{"formula": "Sc4Ru3In", "sg": "P4/mmm", "case": "Zr substituting for Sc, 1 in 16", "xc": "vdW-DF-C09", "density of electronic states g(E) within roughly 0.4 eV on either side of the Fermi level [states/eV per atom]": 0.528}
{"formula": "tetragonal ZnCoHf4", "sg": "No. 123", "xc": "LDA", "density of electronic states g(E) within roughly 0.4 eV on either side of the Fermi level [states/eV per atom]": 0.787, "spin polarization around the Fermi energy [%]": -3.33, "maximum site-projected spin moment [Bohr magnetons]": 0.248}
{"formula": "tetragonal Zn6BaSi2", "sg": "No. 123", "case": "point defect Ag_Zn (12-fold site), 1 in 24", "xc": "HSE06", "remark": "doubtful", "density of electronic states g(E) within roughly 0.4 eV on either side of the Fermi level [states/eV per atom]": 0.202}
{"formula": "orthorhombic HgCdAs4", "sg": "No. 22", "xc": "vdW-DF3-opt2", "density of electronic states g(E) within roughly 0.4 eV on either side of the Fermi level [states/eV per atom]": 0.142}